| formula | method | remark | barrier height Φ_Bn [eV] | barrier height Φ_Bp [eV] |
|---|---|---|---|---|
| NiSi2 on CdSe(000-1) | r²SCAN with HSE06 band edges | this method failed a lab check: a barrier's change between two contacts on one III–V crystal; this method failed a lab check: a barrier's change between two nitrides or other such compounds on Si or Ge | 0.603 | 0.812 |
| monolayer WS2 on Pd(100) | r²SCAN+rVV10 with HSE06 band edges | this method failed a lab check: a barrier's change between two contacts, against spectra | 1.08 | 0.983 |
| hexagonal Ti₂InN(0001)/trigonal La₂O₃(0001) contact | r²SCAN+rVV10 with HSE06 band edges | this method failed a lab check: a barrier's change between two metals on one substrate | 0.743 | 4.53 |
| cubic LaBi(100)/orthorhombic SrGd₂O₄(001) contact | r²SCAN+rVV10 with HSE06 band edges | this method failed a lab check: a barrier's change between two metals on one substrate; 4f levels left out | 1.77 | 3.32 |
| cubic Ag(111)/cubic Cu₃TaS₄(110) contact | r²SCAN+rVV10 with HSE06 band edges | this method failed a lab check: a barrier's change between two metals on one substrate | 1.43 | 1.42 |
| hexagonal TaB₂(0001)/orthorhombic ZnSiN₂(010) contact | r²SCAN+rVV10 with HSE06 band edges | this method failed a lab check: a barrier's change between two metals on one substrate | 1.68 | 3.20 |
| cubic Al(100)/tetragonal WO₃(001) contact | r²SCAN+rVV10 with HSE06 band edges | this method failed a lab check: a barrier's change between two metals on one substrate | -0.856 | 2.52 |
| cubic Nb(110)/cubic TiNiSn(110) contact | r²SCAN+rVV10 with HSE06 band edges | this method failed a lab check: a barrier's change between two metals on one substrate | 0.0742 | 0.521 |
| Pm-3m NbIr3(110) on Pa-3 MgSe2(110), fit 2 | r²SCAN+rVV10 with HSE06 band edges | this method failed a lab check: a barrier's change between two metals on one substrate | 1.41 | 1.26 |
| tetragonal Mo₂B(001)/orthorhombic YScO₃(100) contact | r²SCAN+rVV10 with HSE06 band edges | this method failed a lab check: a barrier's change between two metals on one substrate | 1.90 | 4.41 |
| orthorhombic TiSi(110)/cubic GeTe(110) contact | r²SCAN+rVV10 with HSE06 band edges | this method failed a lab check: a barrier's change between two metals on one substrate | 0.265 | 0.0169 |
| tetragonal Zr₃Te(100)/cubic AlAs(100) contact, coincidence cell 2 | r²SCAN+rVV10 with HSE06 band edges | this method failed a lab check: a barrier's change between two metals on one substrate | 1.22 | 0.764 |